{"formula": "Ag₂SeBr₆", "sg": "Fm-3m", "xc": "PBE", "remark": "doubtful: it includes the strain energy of another functional's geometry", "heat of formation [eV atom⁻¹]": -0.05}
{"formula": "24R-SiC", "sg": "R3m", "case": "+2.4% uniaxial strain along [1-100]", "xc": "non-SCC DFTB (tight binding)", "E_strain [meV per atom]": 7.618, "uniaxial stress (tension positive) [GPa]": 9.071}
{"formula": "Li₂LaV₂O₇", "sg": "I4/mmm", "xc": "r2SCAN", "max. atomic spin moment ms [μ_B]": 0.530}
{"formula": "Mg2CeLa", "sg": "Fm-3m", "case": "+0.5% biaxial strain in the (001) plane", "xc": "PET-OMat-S (machine-learned potential)", "E_strain [meV per atom]": 0.109, "mean in-plane stress σ∥ (positive = tensile) [GPa]": 0.121}
{"formula": "WMoO₄", "sg": "P2/c", "xc": "PBE", "heat of formation [eV atom⁻¹]": -1.90}
{"formula": "HfTi₃Al₂C₂", "sg": "P3m1", "xc": "r2SCAN", "atomic volume [Å³/atom]": 14.6}
{"formula": "Mn2AlTaO6", "sg": "Fm-3m", "case": "on the lattice of Mg2AlTaO6", "xc": "PBEsol", "reciprocal of the direction-averaged inverse hole effective mass [mₑ]": 1.482, "max. atomic spin moment ms [μ_B]": 4.538}
{"formula": "SnSiC₂", "sg": "R3m", "xc": "PET-OMat-S (machine-learned potential)", "softest optical mode frequency at q = 0 (negative if unstable) [cm^-1]": 175.8}